First-principles data

Ti4MnSb2 in I4/mcm, No. 140 by r²SCAN -> calculated energy band gap 0.00 eV
Cr3MnAl2 in P4mm, No. 99, (110) slab by r²SCAN -> surface energy γ 1.69 J/m²
SnF3 in Fm-3m, No. 225 by r²SCAN -> volume per atom 20.6 A^3/atom
Ba4Mo3O10 in I4/mmm, No. 139 by r²SCAN -> magnetization M 0.00 Bohr magnetons per atom
Mn2GaC MAX phase, double counting: fixed, kelvin: 600 by r²SCAN+DMFT at 600 K with a fixed double counting -> spectral weight on magnetic ions normalised to the total at the poorer edge of the DMFT energy gap, assigned 0 if there is no gap or a broad band sets it 0.00 %
Pd5P in C2/m, No. 12, (110) slab by r²SCAN -> WF 4.92 eV
FeTiSbO6 in P4_2nm, No. 102 by r²SCAN+U -> maximum magnetic moment on an individual atom 4.04 Bohr magnetons, J_s 0.00 T, energy gain of the FM state over the most stable alternative spin configuration -10 meV per magnetic atom
Mn8Ge in I4/mmm, No. 139 by r²SCAN (remark: the magnetic order is undecided) -> magnetization M 0.00 Bohr magnetons per atom